Computed values

Task: estimate the LDA on r²SCAN+rVV10 geometries result for an isolated slab with 6 metal-atom layers built from bulk P42/nmc HfO$_{2}$ in the (001) orientation (indexed with a = 3.6 Å, b = 3.6 Å, c = 5.2 Å, no adsorbates) (remark: not checked against measurements; it may have no barrier to the lower form; only metastable).
Answer: E$_{surf}$ (mean of both faces) 1.7 J/m^2, total energy relative to the bulk m-phase (P21/c) 576.9 meV per cation and magnitude of the vacuum-level step across the film 0.00 eV

Task: estimate the r²SCAN+rVV10 result for an unsupported 6-cation-layer slab model of the (100) surface of cubic fluorite CeO$_{2}$ (Fm-3m) (adsorbate density 3 HF/29 Å² on each face) (remark: not checked against measurements).
Answer: E$_{surf}$ (mean of both faces, relative to the crystal and free HF at 0 K) -1.2 J/m^2, ΔE relative to bulk Fm-3m fluorite and free HF (0 K) -354.3 meV per cation and E$_{ads}$ per HF on the clean slab (negative if exothermic) -1.884 eV

Q: What does HSE06 on r²SCAN+rVV10 geometries give for a free-standing (010) slab of polar orthorhombic (Pca21) ZrO$_{2}$ with 6 cation layers (clean slab at -1.5% equibiaxial strain, polar axis along [001]) (remark: not checked against measurements; it may have no barrier to the lower form; only metastable)?
A: The E$_{surf}$ (mean of both faces, relative to the equally strained crystal) is 1.8 J/m^2, the energy above the unstrained bulk P21/c phase is 570.4 meV per cation and the magnitude of the vacuum-level step across the film is 0.00 eV.

Task: estimate the r²SCAN on r²SCAN+rVV10 geometries result for a free-standing (001) film of 6 cation layers cut from α-PbO2-type (Pbcn) GeO2 (indexed on a 4.3 × 5.3 × 4.8 Å cell, 2×1 cell, with 5 H2O taken up on each face per 46 Å² cell) (remark: the same calculation in r2SCAN+rVV10 missed its lab check).
Answer: E$_{surf}$ (mean of both faces, relative to the crystal and free H2O at 0 K) -0.7 J/m^2 and E$_{ads}$ per H$_{2}$O on the clean slab (negative if exothermic) -1.211 eV